Calculations on the (010) surface of CdInAsS [Pca21] with r2SCAN meta-GGA yield a surface energy per unit area of 0.4 J m⁻². With r2SCAN meta-GGA, we obtain for BaSe$_2$S [P$\bar{4}$2$_1$m, no. 113] an aa component of the lattice thermal conductivity tensor at room temperature (BTE with r2SCAN force constants) of 1.12 W m-1 K-1, a b-axis lattice thermal conductivity at room temperature from the Boltzmann transport equation with r2SCAN of 1.12 W m-1 K-1, a κ$_{ph}$ ∥ c (300 K, BTE, r2SCAN) of 0.98 W m-1 K-1, a κ-weighted median phonon MFP (r2SCAN, BTE, 300 K) of 13.1 nm, an isotope-pure κ$_{ph}$ at room temperature, averaged over directions (BTE, r2SCAN) of 1.08 W m-1 K-1 and a r2SCAN BTE 4ph share of heat-carrying phonon scattering at room temperature of 10.6 %. Calculations on La$_4$Ge$_2$I$_3$ [P$\bar{3}$m1, no. 164] with r2SCAN+rVV10 yield a modulus of rigidity (G) of 16 GPa and a modulus of elasticity in tension of 41 GPa. Calculations on LaCrPO$_6$ [Cc, no. 9] (temperature: 300) with HSE06 hybrid DFT (remark: without scattering by spins) yield a BTE-calculated κ$_{latt}$ in the direction of easiest heat flow at room temperature (DFT-HSE06) of 4.41 W m-1 K-1, an average isotopically pure lattice thermal conductivity at room temperature (BTE, HSE06) of 3.83 W m-1 K-1, a lattice thermal conductivity along the a axis at room temperature from the Boltzmann transport equation with HSE06 of 4.40 W m-1 K-1, a HSE06 phonon thermal conductivity in the b direction at room temperature from Boltzmann transport theory of 4.06 W m-1 K-1 and a lattice thermal conductivity along the c axis at room temperature (BTE, HSE06) of 3.03 W m-1 K-1. With perturbation theory (r2SCAN), we obtain for ZnAl2O4 spinel [Fd-3m] an electronic relative permittivity ε$_{el}$ provided to AMSET of 3.2. Calculations on Rb$_4$HfO$_4$ [P$\bar{1}$, no. 2] (temperature: 300) with Boltzmann equation in r2SCAN yield a r2SCAN BTE lattice thermal conductivity at room temperature, averaged over x, y and z of 0.84 W m-1 K-1, a smallest principal value of the lattice thermal conductivity tensor at room temperature calculated with the r²SCAN functional of 0.77 W m-1 K-1, a κ$_{ph}$ anisotropy ratio (max/min, 300 K, r2SCAN-BTE) of 1.27, a r2SCAN BTE mode-averaged phonon linewidth normalized by frequency at room temperature of 6.29 % and a coherence fraction κ$_C$/(κ$_P$ + κ$_C$) at room temperature from r2SCAN BTE calculations of 34.04 %. With r2SCAN meta-GGA, we obtain for the (100) surface of K3NaRu2O8 [C2/c] a surface energy per unit area of 0.4 J m⁻². With r2SCAN+U, we obtain for Ca$_6$MnAl(BO$_3$)$_6$ [P$\bar{1}$, no. 2] (remark: without scattering by spins) a κ$_L$ along a at room temperature (BTE, r2SCAN+U) of 1.60 W m-1 K-1, a b-axis κ$_L$ at room temperature from the phonon BTE with r2SCAN+U of 1.69 W m-1 K-1, a κ$_{ph}$ ∥ c (300 K, BTE, r2SCAN with Hubbard U) of 1.62 W m-1 K-1, a phonon thermal conductivity κ$_{ph}$ in the direction where it is highest, from the Boltzmann equation with r2SCAN+U at room temperature of 2.15 W m-1 K-1 and an orientation-averaged κ$_{ph}$ at room temperature with all elements monoisotopic (Boltzmann transport, r2SCAN with a Hubbard U correction) of 1.75 W m-1 K-1. With G₀W₀@r2SCAN, we obtain for Pd2Si [P-62m] an inelastic lifetime τ of 2 eV electrons in the G0W0 approximation of 18.4 fs, a G₀W₀ IMFP for 2 eV electrons of 9.3 nm, a G₀W₀ IMFP for 5 eV electrons of 2.3 nm, a hot-hole lifetime at 2 eV (G0W0) of 16.9 fs and a hole IMFP at 2 eV (G0W0) of 2.0 nm. With the Boltzmann equation for a metal (r2SCAN, scaled by Ziman's formula, with PBEsol's spin-orbit correction), we obtain for TiTaTc$_2$ [Fm$\bar{3}$m, no. 225] a Ziman resistivity ρ$_e$-ph at T = 77 K of 1.06 micro-ohm cm. With HSE06 hybrid DFT, we obtain for ordered MgPbAs$_{0.5}$P$_{1.5}$ [C2, no. 5] a calculated energy band gap of 0.9 eV. With DFT (PBEsol), we obtain for MnP-type RhAs a 300 K nanowire resistivity for a square cross section 8 nm on a side of 58.3 micro-ohm cm.